Calculated properties

With PBEsol, we obtain for Al1 Na1 S2 in #160 a c13 of 21.76 GPa, a c33 of 120.3 GPa, a c44 of 19.69 GPa, a Hill-averaged Poisson ratio of 0.269, a longitudinal sound speed in the polycrystalline material of 6.400 km s⁻¹ and a polycrystalline transverse sound velocity of 3.598 km s⁻¹.
Calculations on ordered EuCuSi₀.₅Ge₀.₅ in #187 with HSE06 (remark: doubtful: it relaxed to a cell whose proportions differ from the given one's by over 8%) yield a c13 of 31.86 GPa, a c33 of 71.61 GPa, a c44 of 34.79 GPa, a largest atomic spin magnetic moment of 6.923 μB, a Hill-averaged Poisson ratio of 0.282 and a longitudinal sound speed in the polycrystalline material of 3.821 km s⁻¹.